Ga₂Hg₄Te₆IBr (Pm, no. 6) was studied in r2SCAN+rVV10, where its total magnetic moment per atom equals 0.00 Bohr magnetons per atom. Within r²SCAN, GeAs (Cmcm, no. 63) is found to have a total magnetic moment per atom of 0.00 Bohr magnetons per atom. Within r²SCAN, Cs4Pr2Se3S4 (P2) (remark: 4f moments left out) is found to have a total magnetic moment per atom of 0.00 Bohr magnetons per atom. Within r²SCAN, w-BN is found to have a total magnetic moment per atom of 0.00 Bohr magnetons per atom.